Calculations on Zn2SnO4 (P4122) with Sb at 1.5×10²¹ cm⁻³ on 6.25% of Zn sites (ordered array of neutral impurities, 4 nearest-neighbor O, pure host's r2SCAN lattice, local symmetry 2, spin-orbit coupling neglected) with DFT (r2SCAN) (remark: not checked against measurements) yield a mean energy of the Sb p level in the conduction band (above the valence band edge) of 4.79 eV, a bottom of the Sb p level in the conduction band (above the valence band edge) of 4.30 eV, a top of the Sb p level in the conduction band (above the valence band edge) of 5.40 eV, a filling of the Sb p level in the conduction band of 0.0 % and a share on Sb of the Sb p level in the conduction band of 35 %.